{"formula": "chalcopyrite InCuS₂", "sg": "I4̄2d", "case": "under an applied pressure of 1.5 GPa", "xc": "HSE06", "calculated direct band gap [eV]": 1.388, "expt.": "InCuS2 (chalcopyrite, I-42d) at ambient pressure: band gap = 1.55 eV (direct)"}